Computed values

compound & space group & system & method & result \\
\hline
IrAl & Pm-3m & Cr on Al's site at the antiphase boundary on (110), with a shift of 1/2[1-11], after sliding sideways from the ideal structure & DFT (r2SCAN) & magnetic moment of Cr (on the site nearest the fault plane) 2.73 μB; magnetic moment of Cr (far from the fault) 2.94 μB \\
cobalt disilicide & Fm-3m & $\mathrm{Cr_{Co}}$ defect & RPBE on r²SCAN geometries & magnetic moment of Cr 1.55 μB \\
Mo$_3$Al & Pm-3n & Cr diffusion by exchange with a vacancy, substitutional on the Mo site, paired with V_Mo & optB86b-vdW on r²SCAN geometries & magnetic moment of Cr (in the lowest state) 0 μB \\
ScAl & Pm-3m & Cr migration by the vacancy mechanism, on Al's site, paired with a vacancy of Al & RPBE on r²SCAN geometries & magnetic moment of Cr (at the transition state) 2.85 μB \\